crystal; space group; method; remark; result
Cd4 Cu6 Pd1 Pt1; R-3m; PET-OMat-S (machine-learned potential); -; "elastic stiffness constant C44 31.54 GPa; max. Γ phonon freq. (computed cell) 286.1 1/cm; ν_H 0.351; v_L (polycrystal) 3.985 km/s; transverse acoustic velocity v_T in polycrystalline form 1.911 km/s; Debye temperature from elastic constants 256.0 K"
Sn2 Ta1; I4/mcm; PET-OMat-S (machine-learned potential); -; "elastic stiffness constant C44 39.19 GPa; ν_H 0.262; v_L (polycrystal) 3.931 km/s; transverse acoustic velocity v_T in polycrystalline form 2.232 km/s; Debye temperature from elastic constants 260.4 K"
Au4 Ca5 Ge1; P4/mmm; PET-OMAD-S (machine-learned potential); -; "elastic stiffness constant C44 30.61 GPa; ν_H 0.300; v_L (polycrystal) 3.317 km/s; transverse acoustic velocity v_T in polycrystalline form 1.773 km/s; Debye temperature from elastic constants 207.9 K"
Pd4 Si4 Sr1; I4/m; PET-OMat-S (machine-learned potential); -; "elastic stiffness constant C44 23.20 GPa; ν_H 0.396; v_L (polycrystal) 4.615 km/s; transverse acoustic velocity v_T in polycrystalline form 1.912 km/s; Debye temperature from elastic constants 245.0 K"
Ba3 Mo1 O6; R-3; GGA-PBEsol; -; "elastic stiffness constant C44 17.19 GPa; ν_H 0.382; v_L (polycrystal) 4.598 km/s; transverse acoustic velocity v_T in polycrystalline form 2.007 km/s; Debye temperature from elastic constants 257.8 K"
Sc3In2Al2N7; R-3m; MACE-MPA-0 (machine-learned potential); -; "elastic stiffness constant C44 117.3 GPa; ν_H 0.244"
Fe3 La2; P-3m1; PET-OMat-S (machine-learned potential); doubtful: it relaxed to a cell whose proportions differ from the given one's by over 8%; "elastic stiffness constant C44 22.59 GPa; ν_H 0.207"
Cl1 Eu1 H1; P4/nmm; vdW-DF2; -; "elastic stiffness constant C44 26.33 GPa; highest spin magnetic moment among all atomic sites 6.651 μB; ν_H 0.259; v_L (polycrystal) 3.776 km/s; transverse acoustic velocity v_T in polycrystalline form 2.152 km/s; Debye temperature from elastic constants 263.0 K"